SevenNet-l3i5 (machine-learned potential) predicts that ordered NiGe0.5Si0.5 in Pmc21, No. 26 has a bulk modulus of 164 GPa. PET-OMat-S (machine-learned potential) gives Ni2FeMn in I-4m2, No. 119 (remark: not the ground state) a bulk modulus of 52 GPa. PET-OMat-S (machine-learned potential) gives CrWO6 in Imma, No. 74 (remark: doubtful: it relaxed to a cell whose proportions differ from the given one's by over 8%) a bulk modulus of 38 GPa. DFT (r2SCAN) gives A15 BiNb3 a bulk modulus of 168 GPa. DFT-PBEsol predicts that ordered GaAs0.25P0.75 in P-43m, No. 215 has a bulk modulus of 81 GPa. DFT-PBE gives ZnSiN2 in R3m, No. 160 a bulk modulus of 168 GPa. DFT-PBE gives ordered Ba0.5Sr0.5Cd in Fm-3m, No. 225 a bulk modulus of 22 GPa. GFN1-xTB (tight binding) predicts that luzonite-type In0.25Ga0.75P has a bulk modulus of 72 GPa. MACE-MPA-0 (machine-learned potential) gives AlIn4P3As2 in Cm, No. 8 a bulk modulus of 67 GPa. MACE-MPA-0 (machine-learned potential) predicts that Li4TaNb3O12 in R3 has a bulk modulus of 100 GPa. EAM (force field) predicts that FePd2Co3Ni3 in P31m has a bulk modulus of 158 GPa. PET-OMAD-S (machine-learned potential) predicts that In2GaAlAs3P in Cm has a bulk modulus of 62 GPa. DFT-PBE gives ordered Hf0.5Zr0.5N in P-6m2, No. 187 a bulk modulus of 255 GPa. MACE-MPA-0 (machine-learned potential) gives GaScMgO4 in R3m, No. 160 a bulk modulus of 153 GPa. DFT-PBE predicts that Zn2CuNaH6 in Fm-3m, No. 225 has a bulk modulus of 62 GPa. PET-OMat-S (machine-learned potential) predicts that Mo3RuSi4 in P-6m2 has a bulk modulus of 205 GPa. When SnCdO3 (phase not stated) is measured, the bulk modulus is 185 GPa. DFT-PBE predicts that ilmenite SnCdO3 has a bulk modulus of 128 GPa. MACE-MPA-0+D3(BJ) (machine-learned potential) gives InSc2Y2N5 in R-3m, No. 166 a bulk modulus of 188 GPa. Stillinger-Weber (force field) predicts that ZnCd3Te3Se in Amm2, No. 38 has a bulk modulus of 47 GPa. DFT-PBE predicts that InAl2N3 in Cmc21, No. 36 has a bulk modulus of 168 GPa. Stillinger-Weber (force field) predicts that ordered HgTe0.75Se0.25 in P-43m, No. 215 has a bulk modulus of 44 GPa. EAM (force field) gives W6Ta in Fmmm, No. 69 a bulk modulus of 290 GPa. DFT-PBEsol gives Ca4As2Se in P-6m2, No. 187 a bulk modulus of 40 GPa. As measured, NbLiO3 (R3c) has a bulk modulus of 112 GPa. CHGNet 0.3.0 (machine-learned potential) predicts that ferroelectric NbLiO3 in R3c, No. 161 has a bulk modulus of 92 GPa.